Computed values

DFT-PBEsol run on amorphous SiO2 slab bearing 4.1 OH per square nanometer of surface, band of the wag of CH2 bonded to C and Si (one mode per cell) at the reacting site after the step O-H* + O-Si(nPr)Cl2* → (O)2Si(nPr)Cl* + HCl (earlier: Si(nPr)Cl3 binds at O-H and loses Cl as HCl), 1.5 nm² cell (remark: such values missed their lab check in r2SCAN+rVV10; one small patch, and a learned potential made the glass; the product may have lower forms) finished: harmonic wavenumber = 1178 cm-1
DFT-PBEsol run on 4H-silicon carbide, La at the Si position, 4H polytype, quasi-cubic (k) Si site, neutral, 1 unpaired electron (remark: from a small supercell, whose images affect the defect strongly; the force constants are rough; sensitive to a small gap between the defect's levels) finished: on-site force constant of La (softest direction) = 14.9 eV/Å², on-site force constant of La (intermediate direction) = 16.3 eV/Å², on-site force constant of La (stiffest direction) = 19.4 eV/Å²
transition-state theory on r2SCAN+rVV10 run on a-SiO_x with x = 1.5 (simulation cell: Si44O66), reaction Si-Si + H2 → Si-H + H-Si of one molecule with one Si-Si bond, at one 2.36 Å bond picked for a low transition state, with the attacked Si bonded to 2 O and 2 Si, and the leaving Si to 2 O and 2 Si at angles of 97°, 115° and 117° to the bond (remark: not checked against measurements; the glass is a bond-switching model; other bonds change too; the highest of 2 saddles; no tunnelling or back reaction) finished: log10 of the prefactor in s⁻¹ (including the zero-point term, 25 °C) = 13.5, log10 of the rate constant in s⁻¹ (once the molecule is beside the bond, 400 °C) = 2.1, log10 of the rate per bond in s⁻¹ (in equilibrium with the gas at 1 bar, 400 °C) = -6.9, log10 of the prefactor in s⁻¹ (including the zero-point term, 400 °C) = 12.8, log10 of the rate constant in s⁻¹ (once the molecule is beside the bond, 900 °C) = 6.3, log10 of the rate per bond in s⁻¹ (in equilibrium with the gas at 1 bar, 900 °C) = -1.2
rev-vdW-DF2 run on substitutional Rh on one Si site 0.4 Å below the Si-terminated ZrSi2(021) surface, axes c < a < b, Rh relaxes off the site (remark: this method missed its lab check on pure metals) finished: substitution energy (Rh taken from solid Rh, Si returned to solid Si) = -0.99 eV, segregation energy (from the like site 5.3 Å deep, negative if this site is favored) = -1.53 eV
HSE06 on r2SCAN geometries run on amorphous oxide with a metal composition of In:Ga:Zn = 2:3:1, O atom (bonded to 2 In and 1 Ga; 2.94 Å from the defect) at interstitial H (charge -1; as a hydroxyl; nearest metals Ga at 2.1 Å, Ga at 2.3 Å, In at 2.4 Å, Zn at 2.7 Å and Zn at 3.2 Å) (remark: such values missed their lab check; a learned potential made the glass; the structure isn't a minimum in HSE06; metals trap two of the electrons, and in HSE06 such forms are almost never as stable as charge +1) finished: quadrupole coupling C_Q of ¹⁷O = 4.78 MHz
HISS + one-dimensional multiphonon theory with HSE06 coupling run on m-hafnium oxide, pair made of Ba at the Hf position and F at the O position, on the O site with 3 Hf neighbours at a mean 2.08 Å, net spin 1 μB at charge 0 and 0 μB at charge -1 (remark: one charge is never the lowest (negative U); the host also self-traps holes; from an extrapolated curve; near or past the s-wave limit, so it only shows fast capture; such values missed their lab check badly, and real capture can be far faster) finished: direct multiphonon capture cross-section at 300 K (hole capture at charge -1) = 1.8e-14 cm²
ωB97X-D3(BJ) run on the gas-phase addition MoO2(acac)2 + CH3OH → MoO(CH3O)(acac)2(OH), acac: acetylacetonate finished: Hirshfeld charge on the Mo in the first reactant = 0.93 e, H-O distance (reacting bond in the second reactant) = 0.96 Å, H-O Mayer bond order (reacting bond in the second reactant) = 0.98
hybrid DFT (HSE06) run on PbZrO3 (space group Pbam), Cr on Zr's site (remark: a charge may not be stable; a further charge may be stable; this method missed its lab check) finished: highest stable charge = 2 e, lowest stable charge = -4 e